Computed values

Q: What does r2SCAN meta-GGA give for the ordered InAs0.4Sb0.6 (100) surface in Imm2 (9.0 Å thick film)?
A: The surface energy σ is 0.5 J m⁻².

Q: What does HSE06 hybrid DFT give for substitutional P on the Se site (P_Se) (site 2 of 4) in Zn7S3Se4 in R3m (site fraction 1/12)?
A: The computed energy gap between occupied and unoccupied states is 0.000 eV.

Q: What does DFT (PBEsol) give for the (11-20) surface of WMo2CrN4 in P-6m2 (5.6 Å film)?
A: The surface energy σ is 2.6 J m⁻².

Task: estimate the r2SCAN meta-GGA result for the LaCuIn (10-10) surface in P-62m (19.3 Å thick film).
Answer: work function 2.8 eV

Q: What does WC give for Ca2ZrO4 in Pbam?
A: The directionally averaged hole effective mass (harmonic mean) is 1.624 mₑ.

Task: estimate the vdW-DF3-opt1 result for the (110) surface of Ti8Nb in I4/mmm (6.1 Å film).
Answer: mean density of states in a window of roughly ±0.2 eV centred on E_F 2.098 states/eV per atom

Task: estimate the r²SCAN+rVV10 result for La3YNi8 in Cm.
Answer: mean density of states in a window of roughly ±0.4 eV centred on E_F 0.605 states/eV per atom

Task: estimate the r2SCAN meta-GGA result for substitutional Cu on the Ag site (Cu_Ag) in SrAg2Al3 in P6/mmm (site fraction 1/12).
Answer: substitution energy 0.0 eV